[hybrid DFT (HSE06)] 4H-SiC, O dopant on a C site next to the Si vacancy, 4H polytype, charge +1, spin 3/2, on the hexagonal site of C and the quasi-cubic site of Si, about Cs symmetry, nucleus: C with 4 Si at 1.88 to 1.90 Å, 2.9 Å from the atom with the most spin, mean of 3 alike (remark: a state with opposed spins is lower; not HSE06's ground state): ¹³C hyperfine A-tensor eigenvalue closest to zero = 5.38 MHz, intermediate-magnitude principal value of the ¹³C hyperfine tensor = 5.46 MHz, principal ¹³C hyperfine coupling constant of largest magnitude = 10.5 MHz, core-polarization contribution to the ¹³C isotropic hyperfine coupling constant = -1.63 MHz